DFT results

| crystal | space group | system | method | remark | (0/1+) donor level above the valence band [eV] | (0/1+) donor level below the conduction band [eV] | (1−/0) acceptor level above the valence band [eV] | (1−/0) acceptor level below the conduction band [eV] |
|---|---|---|---|---|---|---|---|---|
| Au<sub>2</sub>O(SeO<sub>3</sub>)<sub>2</sub> | Pba2 | F at the O position (F<sub>O</sub>), Wyckoff position 2a (0, 0, 0.69) | DD-RSH-CAM | further charges may be stable | 2.21 | 1.94 | 3.06 | 1.10 |